First-principles data

Within r²SCAN+rVV10, CsRb$_2$OsCl$_8$ (space group P2/m, #10) is found to have a shortest Os–Cl bond length of 2.30 Å, a shortest Rb–Cl bond length of 3.09 Å and a shortest Cs–Cl bond length of 3.38 Å.

Within r2SCAN meta-GGA, Hf2Ta5Fe6 (space group R-3m) is found to have a shortest Fe–Fe distance of 2.45 Å, a shortest Ta–Ta distance of 2.53 Å, a shortest Ta–Fe bond length of 2.60 Å and a shortest Hf–Ta bond length of 2.83 Å.

Fr5H3Br2 (space group C2/m) was studied in r²SCAN+rVV10, where its shortest Fr–H bond length equals 3.05 Å and its shortest Fr–Br bond length equals 3.70 Å.

Within r2SCAN meta-GGA, Ti$_3$NbRh$_4$ (space group Pmma, #51) is found to have a shortest Ti–Rh bond length of 2.65 Å and a shortest Nb–Rh bond length of 2.70 Å.